DFT results

Compound	Symmetry	Case	Functional	Remark	Smallest-magnitude principal component of the carbon-13 HFC tensor [MHz]	¹³C hyperfine tensor eigenvalue with the second-largest absolute value [MHz]	Principal ¹³C hyperfine coupling constant of largest magnitude [MHz]	Core-polarization contribution to the ¹³C isotropic hyperfine coupling constant [MHz]
diamond (C)	-	Ge_C–S_C complex, charge -1, spin 1/2, about Cs symmetry, nucleus: C with 4 C at 1.53 to 1.59 Å, 4.56 Å from the atom with the most spin	HSE06 hybrid DFT	-	54.9	55.8	55.9	1.70
4H-SiC	P63mc	Be on Si's site next to F on C's site, 4H polytype, charge 0, spin 1/2, on the hexagonal site of Si and the quasi-cubic site of C, about C1 symmetry, nucleus: C with 4 Si at 1.88 to 1.89 Å, 4.6 Å from the atom with the most spin	HSE06 hybrid DFT	this charge is never the stable one	16.1	16.2	20.1	-1.01